DFT results

Compound & System & Theory & Remark & Minimum adsorbate–surface B–Rh distance [Å] & B-H bond length of the adsorbed species [Å] \\
\hline
BH adsorbed on the Rh(111) surface precovered with 13.9 × 10^14 F atoms/cm² & cell cross-section 1.01 nm^2 & rev-vdW-DF2 & an adsorbed state may be short-lived & 2.06 & 1.20 \\